| Compound | Method | Maximum first-shell Cu–neighbour separation r_max [angstrom] |
|---|---|---|
| wurtzstannite CZTS | HSE06 | 2.347 |